Simulation summary

According to DD-r²SCANH with spin-orbit coupling, tetragonal rubidium aluminate (I$\bar{4}$2d) has a bandgap difference (lowest direct − fundamental, DD-r2SCANH) of 0.00 eV.
According to GGA-PBEsol, platinum with successive overlayers of Co$_{3}$, Pd$_{2}$ and Zn$_{1}$ (strain −2%) has an E$_{strain}$ (magnet + cap) of 1.95 J m-2.
At the GGA-PBEsol level, rhombohedral GaTlF$_{6}$ (R$\bar{3}$) shows a computed lowest direct bandgap of 2.99 eV.
At the r²SCAN level, tetragonal Ga$_{4}$Ti$_{2}$Dy (I4/mmm) (remark: 4f moments left out) shows a largest atomic magnetic moment of 0.71 μB, a spontaneous magnetization of 0.00 T, a magnitude of the spin polarisation of the Fermi-level density of states of 0.0 % and a FM stabilisation energy against the most favourable competing order of -11 meV per magnetic atom.